First-principles data

Formula & Space group & System & Theory & Remark & Formation energy per atom [eV per atom] & experimental value \\
\hline
orthorhombic ordered Li₂Sr₀.₅Ca₀.₅Nb₂O₇ & Amm2 & - & PBEsol & - & -2.79 & - \\
cubic ordered Zn₀.₇₅Cd₀.₂₅O & Pm3̄m & - & MACE-MPA-0 (machine-learned potential) & - & -1.28 & - \\
orthorhombic Cu₂Ni & Immm & - & PBEsol & - & 0.02 & - \\
monoclinic Hg₂As₃I & C2/c & - & MS2 & doubtful: it includes the strain energy of another functional's geometry & -0.10 & - \\
tetragonal PbSnSi₂Ge₄ & I4̄ & - & LAK & - & 0.12 & - \\
Hf2TiSe6 & C2/m & - & LDA & doubtful: it includes the strain energy of another functional's geometry & -1.24 & - \\
hexagonal PbCd & P6̄m2 & - & PET-OMat-S (machine-learned potential) & - & 0.06 & - \\
CdTe & - & - & PBEsol+D3(BJ) & doubtful: it includes the strain energy of another functional's geometry & -0.20 & formation enthalpy = -24.3 kcal/mol (sphalerite) \\
orthorhombic ordered Si₀.₅Ge₀.₅ & Pmna & - & PET-OMAD-S (machine-learned potential) & - & 0.01 & - \\
SnTiSeS₃ & - & 2D slab & PET-MAD-S 1.6 (machine-learned potential) & - & -0.93 & - \\
tetragonal Cd₄YSbS₄ & P4/mmm & - & PBE & - & -0.64 & - \\
monoclinic GeSiN₂O & Cc & - & LDA & doubtful: it includes the strain energy of another functional's geometry & -1.41 & - \\